{"formula": "Cu(111) (clean surface)", "case": "surface Cu atom (bonded to 9 Cu, and to Ge of the adsorbate; level with the adsorbate-free surface's top heavy atom) beside intact adsorbed GeH2, areal coverage of 1.14 per square nanometer", "xc": "r²SCAN on r²SCAN+rVV10 geometries", "remark": "at best metastable, as a reacted form is lower", "Bader charge of Cu (ground state) [e]": -0.09, "Bader charge of Cu (with the core hole, counting its charge) [e]": 0.41}